DFT results

r2SCAN+rVV10 run on Ag1 Al2 Cu1 Te4 [I-4] finished: thermal expansion at 300 K (a) = 10.6 ppm/K, thermal expansion at 300 K (b) = 10.6 ppm/K, thermal expansion at 300 K (c) = 2.5 ppm/K
r²SCAN run on CaZn [Cmcm] finished: thermal expansion at 300 K (a) = 19.7 ppm/K, thermal expansion at 300 K (b) = 43.0 ppm/K, thermal expansion at 300 K (c) = -1.4 ppm/K